1. BaAgNiMn3F11 (No. 161): DFT-r2SCAN largest atomic moment 4.21 μB, magnetisation 0.00 T, lead of parallel spins over the best other order -26 meV per magnetic atom
2. CrMoO3 (P-3): r²SCAN+U bulk modulus 210 GPa
3. wurtzite gallium(III) antimonide: r²SCAN+rVV10 formation energy -0.20 eV/atom; vs lab value: GaSb (zincblende, F-43m): formation enthalpy -44 kJ/mol (298 K)
4. NbGa3C6 (No. 221): DFT-r2SCAN net magnetic moment 0.00 μB/atom